Calculated properties

We ran ωB97M(2)//PBE0-D3(BJ) on the gas-phase reaction ZrCp(NMe2)3 + NH3 → ZrCp(NH2)(NMe2)2 + HNMe2 (remark: not checked against measurements; the barrier from the reactants' complex may be much higher) and found that its one-step enthalpic barrier at 298 K, measured from the isolated reactants is 24.6 kJ/mol. When hcp Ru(11-20) with one adsorbed Ru atom per cell (A = 80 Å² per surface cell) is calculated with r2SCAN meta-GGA (remark: not checked against measurements), the k∥-conserving fraction of electron reflection is 0.61 and the share of reflected electrons that change band is 0.54. We ran HSE06 hybrid DFT on the Al_{Si}–B_{Si} center in diamond cubic Si (energetically preferred configuration in each charge state) (remark: the pair may not be bound) and found that its V_rel (q = -2, E_F = VBM) is -12.9 Å³, its ΔV_rel (q = -2, E_F = E_C) is -7.2 Å³, its gradient of formation energy against tensile biaxial strain, (001) plane, charge -2, p-type limit (E_F at VBM) is 100 meV/%, its strain derivative of the defect formation energy for uniaxial stress along [110] (tensile strain positive), charge state -2, E_F at the VBM, minimum over defect orientations is 44 meV/% and its strain coefficient of the formation energy (tension positive) for uniaxial loading along [110] with free lateral relaxation, most positive over orientations, charge -2, Fermi level at E_V is 50 meV/%. We ran TASK on a regular C-C bond with added 2 F near the interface of SiO2 on the polar faces of 4H-SiC (model 4) (depth 1.1 Å in the 4H-SiC, SiO₂ on Si-face (0001), interface 1) (remark: one site in one model; one charge is only metastable; the passivant doesn't stay bonded at the defect; the defect moves or rebonds away from this site; the same calculation in HSE06 missed its lab check) and found that its Fermi level above the 4H-SiC VBM at which charge states +2 and +1 have equal formation energy is -0.60 eV. We ran r2SCAN+rVV10 on a C atom (bonded to 3 H and Ga, and to Zn of the surface) of intact adsorbed GaMe3 on InGaZnO₄ (amorphous, bare surface) (0.86 nm⁻² coverage) (remark: one small patch, and a learned potential made the glass; at best metastable, as a reacted form is lower) and found that its C-H bond length (min) is 1.09 Å, its max. C-H bond distance is 1.10 Å, its r(C-Ga) is 2.08 Å, its adsorbate–surface C–Zn bond length is 2.32 Å and its Δz above the uppermost heavy atom of the adsorbate-free surface is 0.5 Å. When the reaction N-H* + N-SiH2I* → (N)2SiH2* + HI (later ligand exchange; following N-H* + SiH2I2 → N-SiH2I* + HI; the grafted Si is bonded to one NH of the surface) on β-Si₃N₄(0001) surface with 6.0 NH₂/nm² and 6.0 NH/nm² (1.50 nm² surface cell) is calculated with transition-state theory on HSE06-D3(BJ)//r2SCAN+rVV10 (remark: r2SCAN+rVV10 missed its lab check on barriers; the products lie above the transition state), the log10[k(100 °C)/s⁻¹] is 2.4, the log10[k(200 °C)/s⁻¹] is 4.3, the log10[k(300 °C)/s⁻¹] is 5.6 and the log10[k(400 °C)/s⁻¹] is 6.4. We ran r2SCAN+rVV10 on the reaction B-O + HF → B-F + H-O of one molecule with one B-O bond in borosilicate glass (BSG) with 4 B atoms per 15 Si atoms (Si₃₀B₈O₇₂ cell) (lowest located in a site search for this bond type) (remark: barely checked against measurements; the glass is a bond-switching model; probably about 0.2 eV too low, to judge by coupled cluster on molecules) and found that its ΔE‡ (relative to the separated gas molecule and glass) is 0.29 eV. When an extra Cu atom in amorphous Si3N4 (charge +2, Fermi level at mid-gap, mean over cells' lowest sites) is calculated with r2SCAN+rVV10 on r2SCAN geometries (remark: not checked against measurements; a learned potential made the glass; the guest binds to a flaw of the glass in some cells), the solution energy relative to bulk Cu is 2.85 eV and the formation energy with μ_Cu set to the energy of an isolated Cu atom is -1.28 eV.